DFT results

Within r²SCAN, La8Ir5Cu (space group I-4) is found to have a mean Bader charge (La) of 1.32 e, a mean Bader charge (Ir) of -1.88 e and a mean Bader charge (Cu) of -1.15 e.

Ho2Rh3Sn5 (space group Cmc21) was studied in r²SCAN, where its resistivity times mean free path along worst axis equals 99.2 ×10⁻¹⁶ Ω m².

Within r²SCAN, Zr4CuAg (space group P4/mmm) is found to have a states at the Fermi level of 0.55 per eV per atom.

Pt2Pd10La (space group Fmmm) was studied in r²SCAN, where its states at the Fermi level per eV per atom of its element (La 5d) equals 0.21, its states at the Fermi level per eV per atom of its element (La 4f) equals 0.016, its states at the Fermi level per eV per atom of its element (Pd 4d) equals 1.06 and its states at the Fermi level per eV per atom of its element (Pt 5d) equals 1.40.

Within r2SCAN+rVV10, La8Ir3AuTe4 (space group R-3m) is found to have a volume of 30.5 Å³/atom.

NiC2N4H2 (space group Pnnm) was studied in r²SCAN, where its mean Bader basin volume (Ni) equals 9.1 Å³, its mean Bader basin volume (C) equals 6.9 Å³, its mean Bader basin volume (N) equals 15.2 Å³ and its mean Bader basin volume (H) equals 3.4 Å³.

Within r2SCAN+rVV10, C17H16F2O2 (space group P-1) is found to have a mean electron effective mass of 9.00 m_e.

Within r²SCAN, Nb3TaTi2 (space group P-1) (remark: metallic, and in good metals electrons carry most of the heat) is found to have a bulk over shear modulus of 4.05, a longitudinal sound speed of 4.87 km/s, a transverse sound speed of 2.10 km/s, a mean sound speed of 2.37 km/s, a Debye temperature of 271 K and a minimum lattice thermal conductivity of 0.74 W/(m K).

Within r²SCAN, Mn6GeSi (space group P4/mmm) is found to have a volume of 13.2 Å³/atom.

Cu2K2TeO6 (space group C2/m) was studied in r2SCAN+U, where its nearest neighbours (Te–O) equals 1.92 Å, its nearest neighbours (Cu–O) equals 1.99 Å and its nearest neighbours (K–O) equals 2.58 Å.

Within r2SCAN shifted to the HSE06 gap, Cr2CaSe4 (space group P2/m) is found to have a refractive index at 589 nm (at 46° from c) of 2.91, a refractive index at 589 nm (along b) of 3.26 and a refractive index at 589 nm (at 28° from a) of 3.56.

OsNaKCl6 (space group P312) was studied in r2SCAN+rVV10 shifted to the HSE06 gap, where its calculated onset above band gap equals 0.02 eV, its onset of direct absorption at 10 per μm equals 2.83 eV, its direct absorption at 589 nm equals 0.39 per μm and its efficiency of an ideal solar cell 0.5 μm thick by direct absorption equals 14.0 %.